Calculated properties

| crystal | symmetry | case | method | remark | result |
|---|---|---|---|---|---|
| gas-phase dissociation LaCl3(NCMe) → LaCl2(NCMe) + Cl | - | NCMe: acetonitrile | PBE0-D3(BJ)//ωB97X-D3(BJ) | not checked against measurements | bond dissociation energy at 0 K 4.91 eV |
| Ag | Fm-3m | Pt on Ag's site at the intrinsic stacking fault on (111), relative to its site in the bulk | r2SCAN (VASP) | not checked against measurements | site energy ΔE in a hexagonal (ABA) stacking environment, 1.2 Å from the central plane of the planar defect 0.025 eV; E_site at d = 3.6 Å from the fault center (cubic layer) 0.008 eV; E_site at d = 5.9 Å from the fault center (cubic layer) -0.001 eV; E_site at d = 10.7 Å from the fault center (cubic layer) -0.001 eV |